First-principles data

Formula  Symmetry  System  Theory  Remark  Result
Ti2Si2MoC5  #156  -  SCAN  -  density of states within about 0.4 eV of the Fermi energy 0.309 states/eV per atom
MnPt3  #194  (0001) slab, film thickness 6.8 Å  HSE  doubtful  work function 5.3 eV
Rb2CdF2Cl2  #139  (100) slab, film thickness 4.6 Å  HISS  -  calculated band gap Eg 6.2 eV
TaWMoP3  #25  neutral W-on-Ta antisite (W_{Ta}) (site 1 of 2), 48-atom supercell  GGA-PBEsol  -  density of states within about 0.4 eV of the Fermi energy 0.376 states/eV per atom
RaO  #194  (11-20) slab, film thickness 7.8 Å  HSE  -  calculated band gap Eg 1.9 eV
Zr3RhCo2Ga3  P-62m  (10-10) surface, 18.0 Å film  r²SCAN  -  average nearest-neighbor distance ⟨dNN⟩ 2.565 Å; slab thickness between the outermost nuclei 16.61 Å; minimum interatomic distance 2.464 Å
Cu3AgIn4Te8  #8  -  GGA-PBEsol  -  heat of formation -0.2 eV atom⁻¹
Ti2Ta2Zn  #69  (010) slab, film thickness 8.7 Å  r2SCAN+SOC  doubtful: it includes the strain energy of another functional's geometry  surface formation energy 2.0 J/m^2
Ni7PdCu2Ag2  P1  -  EAM (force field)  -  Hill-averaged shear modulus GH 34.14 GPa; VRH Young's modulus 93.72 GPa; highest phonon frequency at q = 0 for the cell used in the calculation 258.4 cm^-1; mixing energy relative to Pd4CuAg and Ni4CuAg in the C2/m structure 9.651 meV/atom; Voigt-Reuss-Hill Poisson ratio ν_VRH 0.373; polycrystalline longitudinal elastic wave velocity vl 4.240 km s⁻¹
h-WO3  #191  Pt-for-W substitution (Pt_{W}), 16.7% Pt substitution  WC  -  net spin magnetic moment per cell 1.995 μB; max. atomic spin moment ms 0.544 μB
In3GaAs2Sb2  #12  (100) slab, film thickness 20.1 Å  LDA  -  work function 4.4 eV
Rb2NaZrOF5  I4mm  neutral Na-on-Rb antisite, 30-atom cell, from the pure elements  GGA-PBEsol  -  formation energy E_f 0.6 eV